| Formula | System | Functional | Remark | Electron affinity Eea of the termination with the higher vacuum energy, using the bulk conduction band edge [eV] | χ (bulk CBM, lower-E_vac side) [eV] |
|---|---|---|---|---|---|
| Pbcn Hf0.5Zr0.5O2 (101) slab in vacuum (8 cation layers) | Miller indices referred to a 4.9 × 5.7 × 5.2 Å cell, alternating Hf and Zr planes, 2 H2O adsorbed per 41 Å² cell on each surface | one-shot HSE06 on r2SCAN+rVV10 orbitals and geometries | not checked against measurements; it may have no barrier to the lower form; sensitive to the arrangement of H; only metastable; the k-mesh can miss a band edge | 1.45 | 1.33 |